With M06-SX, we obtain for Al$_{3}$ReSi$_{2}$Zr$_{3}$ in #189 (uniaxial [0001] strain of +3%) a D(E) averaged from about 0.2 eV below to about 0.2 eV above E$_{F}$ of 0.361 states/eV per atom.